First-principles data

Within PBEsol on r²SCAN geometries, substitutional phosphorus on an ruthenium site in a-Ru46W28N26 (mean over sites) (remark: not checked against measurements; a learned potential made the glass; only 1 site gave a value; sites were chosen for an easy hop of the host's atom) is found to have a barrier to hop into a neighbouring Ru vacancy of 0.65 eV.

substitutional magnesium on an ruthenium site in a-Ru50Zr50 (mean over sites) was studied in PBEsol on r²SCAN geometries (remark: not checked against measurements; a learned potential made the glass; some hops end in hardly any well; sites were chosen for an easy hop of the host's atom), where its barrier to hop into a neighbouring Ru vacancy equals 0.66 eV.